PBE0-D3(BJ)/SMD//B3LYP-D4 run on the aqueous cleavage of the Si-C bond of SiF3-CH2Cl (a cluster model of a low-k film, as made or after a plasma) by HF2⁻, 3 further explicit waters, etchant at 1 mol/L, associative path (remark: this method missed its lab check) finished: Gibbs free energy of association of the separated reactants into the reactant complex at 25 °C = 29.6 kJ/mol, free energy of intermediate 1 (adduct) at 25 °C with respect to the separated reactants = -10.8 kJ/mol, Gibbs free energy of TS2 (Si–F bond formation with H transfer) relative to the separated reactants at 25 °C = 15.0 kJ/mol, ΔG of the second intermediate vs. separated reactants (adduct, 25 °C) = 2.7 kJ/mol, Gibbs energy of the third transition state relative to the separated reactants (Si-C breaks and 2 H transfers, 25 °C) = 81.2 kJ/mol, G_rel of the product complex (25 °C, reference: infinitely separated reactants) = -128.7 kJ/mol
r2SCAN+rVV10 run on sodium- and scandium-codoped wurtzite ZnO, with 8.33% and 8.33% of cation sites occupied, respectively, fully relaxed Zn₄₀Na₄Sc₄O₄₈ supercell, one special quasi-random structure finished: average volume per cation = 24.19 Å³, axial ratio c/a = 1.576, mean internal coordinate u = 0.3881